First-principles data

When AuAg$_2$AsS$_4$ in P$\bar{4}$2m is calculated with WC (remark: without LO-TO splitting), the highest optical phonon frequency at Γ is 295 cm^-1.

We ran PBE+D4 on In$_2$AlN$_2$As in P3m1 and found that its E$_f$ is -0.1 eV/atom.

We ran PET-OMat-S (machine-learned potential) on Ni$_3$PSn$_2$Cl in R3m (under uniaxial strain of +1% in the [11$\bar{2}$0] direction) and found that its V/N is 17 Å³ per atom.

When 3R-moly disulfide in R3m (under uniaxial strain of +0.8% in the [11$\bar{2}$0] direction) is calculated with PBE+D3(BJ), the a is 3.154 angstrom, the c lattice constant is 17.92 angstrom, the density is 5.141 g/cm^3, the average nearest-neighbor distance is 2.397 angstrom, the shortest center-to-vertex distance in the S coordination polyhedron is 2.397 angstrom and the longest S–neighbour distance in the first coordination sphere is 2.404 angstrom. When unstrained MoS2 (3R, R3m) is measured, a = 3.17, c = 18.38 Å and the density is 5.0098 g/cm³ (single crystal).